Calculated properties

formula	space group	case	measured	theory	remark	result
TiNi3	I4/mmm	-	-	r²SCAN	-	near-Fermi-level density of states (DOS, window half-width ≈ 0.2 eV) 0.711 states/eV per atom; mean Fermi speed 2.412 10⁵ m/s
WMoS$_{3}$Se	-	2D form, uniaxially strained in-plane by -2%, normal to a shortest lattice vector	-	PET-OMat-S (machine-learned potential)	-	lowest zone-center optical phonon frequency (negative if imaginary) 126.2 cm⁻¹
Ga$_{4}$SiC$_{4}$	#186	-	-	r²SCAN	-	V/N 11.9 Å3/atom
CuAl	#187	-	CuAl (C2/m): formation enthalpy = -9.8 kcal/mol (298 K)	LDA	doubtful: it includes the strain energy of another functional's geometry	enthalpy of formation -0.02 eV atom⁻¹